nitrogen-on-oxygen substitutional defect in InGaZnO4 (amorphous, low density, 5.24 g/cm³), 4-fold O site, pre-defect distances 1.86/1.90 Å to Ga and 2.03/2.27 Å to Zn | HSE06 hybrid DFT (remark: a learned potential made the glass; not checked against measurements, and a related check on crystals missed; a single hole may be bound too weakly; one site in one model) | transition level below conduction band (0/-1) 1.34 eV | transition level above valence band (0/-1) 1.13 eV